DFT results

[r²SCAN] Ni2Si (P-62m), (10-10) surface, 16.6 Å film: average DOS within approximately ±0.2 eV of the Fermi level = 0.445 states/eV per atom
[HSE] La2AgCu (110) (P4/mmm, #123), 7.9 Å thick: average DOS within approximately ±0.2 eV of the Fermi level = 0.849 states/eV per atom
[GGA-PBEsol] Fe3Pt2 (001) (I4/mmm, #139), 9.2 Å thick: average DOS within approximately ±0.2 eV of the Fermi level = 0.962 states/eV per atom, electron spin polarization in an energy window around E_F = -60.48 %, maximum local spin moment = 2.966 μ_B
[mBEEF] Y3Co2Zn (P4/mmm, #123): average DOS within approximately ±0.2 eV of the Fermi level = 0.605 states/eV per atom, electron spin polarization in an energy window around E_F = 6.22 %, maximum local spin moment = 1.361 μ_B